Computed values

amorphous CaMgSi2O6, one N2 molecule, at one cell's bottleneck, in a ring of 2 Ca, 1 Mg, 4 Si and 7 O atoms, centred 2.17 Å from the nearest atom of the undisturbed glass, closest contact N to O 2.43 Å by rev-vdW-DF2 on r2SCAN+rVV10 geometries (remark: not checked against measurements; a learned potential made the glass; bonds of the glass change) => percolation barrier for permeation through the glass, measured from the free gas 1.80 eV, energy barrier for diffusion along the easiest path through the glass (highest point minus lowest-energy site) 2.07 eV
non-crystalline GeSe2, one H2O molecule, at one cell's bottleneck, in a ring of 10 Ge and 10 Se atoms, centred 2.46 Å from the nearest atom of the undisturbed glass, closest contact H to Se 2.33 Å by r2SCAN+rVV10 (remark: not checked against measurements; a learned potential made the glass; one of the path's saddles is unconfirmed, so the barrier may be too low) => percolation barrier for permeation through the glass, measured from the free gas -0.08 eV, energy barrier for diffusion along the easiest path through the glass (highest point minus lowest-energy site) 0.58 eV, ZPE correction to the permeation barrier 0.05 eV
non-crystalline GeO2, one H2 molecule, at one cell's bottleneck, in a ring of 8 Ge and 8 O atoms, centred 2.21 Å from the nearest atom of the undisturbed glass, closest contact H to O 2.07 Å by PBE0-D3(BJ) on r2SCAN+rVV10 geometries (remark: not checked against measurements; a learned potential made the glass) => percolation barrier for permeation through the glass, measured from the free gas 0.20 eV, energy barrier for diffusion along the easiest path through the glass (highest point minus lowest-energy site) 0.36 eV